- Ba4Ce3HfO12 [R-3c], (11-20) facet: r2SCAN surface energy per unit area 1.0 J/m^2
- In4Sb3Se [I-42m], (110) facet: r²SCAN+rVV10 surface energy per unit area 0.5 J/m^2
- ZrIrSi [Pnma], (100) facet: r2SCAN surface energy per unit area 2.4 J/m^2
- MgCd4O5 [C2/m], (101) facet: r2SCAN surface energy per unit area 0.8 J/m^2
- NaLaTi2O6 [Cmmm], (010) facet: r2SCAN surface energy per unit area 1.2 J/m^2
- B4AsP3 [P3m1], (11-20) facet: r²SCAN+rVV10 surface energy per unit area 1.8 J/m^2
- WCrCo2B2 [Pmn21], (012) facet: r2SCAN surface energy per unit area 3.3 J/m^2
- Mg29Ga2Te32 [P-42m], (100) surface: r²SCAN+rVV10 surface energy per unit area 0.7 J/m^2
- MgS [Pnma], (102) surface: r2SCAN surface energy per unit area 0.6 J/m^2
- Hf4O5 [I4/m], (001) facet: r2SCAN surface energy per unit area 0.9 J/m^2
- LaCuI4 [P4/nbm], (101) facet: r²SCAN+D4 surface energy per unit area 0.2 J/m^2
- Si27As4 [I-43m], (321) facet: r2SCAN (remark: perhaps lowered by a distortion) surface energy per unit area 1.5 J/m^2